formula  space group  theory  calculated bandgap [eV]
orthorhombic MgN2Ti  Pnma, No. 62  HSE06  1.66
Li4TiS4  I-42m  HSE06  3.55
monoclinic Ag2AuSn  C2/m, No. 12  HSE06  0.00
tetragonal Cu3Rh  I4/mmm, No. 139  HSE12s  0.00